{"formula": "Hg₂Cd₃SeTe₄", "sg": "R3m", "xc": "BEEF-vdW", "remark": "doubtful: it includes the strain energy of another functional's geometry", "formation energy from the elements [eV per atom]": -0.3}